rev-vdW-DF2 run on C3GeSn4 in P3m1, trigonal finished: average volume per atom = 19.0 A^3/atom
DFT (PBEsol) run on FeLi2O3 in C2/m, monoclinic, (001)-plane biaxial strain: -2% finished: average volume per atom = 7.7 A^3/atom